* Sr2MgAu (space group P4/mmm), (110) surface, 13.4 Å film: DFT-PBEsol specific surface energy 0.5 J m⁻²
* orthorhombic BiSbSe3 (space group Pmn2_1, #31): r2SCAN+D3(BJ) effective mass of electrons 0.34 mₑ
* rhombohedral SnZrO3 (space group R-3, #148), 2D sheet, 2L: r2SCAN+rVV10 orientationally averaged effective hole mass (harmonic average) 0.748 mₑ
* trigonal ordered TaW0.5Mo0.5S4 (space group P3m1, #156), substitutional vanadium impurity at the Ta site (site 1 of 2), 1 in every 6 substituted: DFT-HSE06 (remark: doubtful: the run may have ended in a false, metastable or unconverged electronic or spin state) N(E) within ~0.4 eV of EF 0.109 states/eV per atom, spin polarization near the Fermi level 3.62 %, net magnetic moment of the simulation cell (spin only) 0.430 μ_B
* tetragonal RhPt5 (space group P4/mmm, #123), (110) surface, d_slab = 3.9 Å: DFT-PBEsol (remark: doubtful) N(E) within ~0.2 eV of EF 1.648 states/eV per atom
* Mg4La2PtPd (space group Amm2): HISS N(E) within ~0.2 eV of EF 0.429 states/eV per atom
* YRhSb (space group F-43m): PET-OMat-S (machine-learned potential) lowest Γ-point phonon frequency excluding acoustic modes (imaginary reported as negative) 115.0 cm⁻¹
* orthorhombic ordered Zr0.5Ti0.5Si2 (space group Pmma, #51), (100) surface, d_slab = 7.2 Å: DFT (LDA) theoretical electronic band gap 0.0 eV
* trigonal Au3Bi5Sb (space group P31m, #157), (10-10) surface, d_slab = 17.6 Å: DFT-r2SCAN theoretical electronic band gap 0.0 eV
* AgCu2Al (space group P4mm): DFT-r2SCAN formation energy -0.1 eV atom⁻¹
* trigonal HfZr2S6 (space group P-3m1, #164), (11-20) surface, d_slab = 9.4 Å: DFT-HSE06 CBM depth below vacuum 4.6 eV
* Rb2TeBr6 (space group I4/m), (101) surface, 18.6 Å film: rSCAN ionization potential (IP) 6.3 eV
* monoclinic HfNb6Mo2 (space group C2/m, #12), (100) surface, d_slab = 9.8 Å: DFT-r2SCAN mean nearest-neighbor separation 2.706 Å, slab thickness d between the centres of the outermost atoms 8.253 Å, shortest interatomic distance 2.509 Å
* monoclinic Zr3FeCu (space group C2/m, #12), (100) surface, d_slab = 3.9 Å: DFT-r2SCAN mean nearest-neighbor separation 2.502 Å, slab thickness d between the centres of the outermost atoms 2.753 Å, shortest interatomic distance 2.378 Å
* tetragonal CoAuSn4 (space group P4/mmm, #123), (101) surface, d_slab = 14.8 Å: DFT-PBEsol specific surface energy 0.6 J m⁻²
* cubic strontium metasilicate (SrSiO3) (space group Pm-3m, #221), substitutional Cr impurity at the Si site, 1 in every 8 substituted: DFT-r2SCAN net magnetic moment of the simulation cell (spin only) 2 μ_B, maximum site-projected spin moment 1.924 μ_B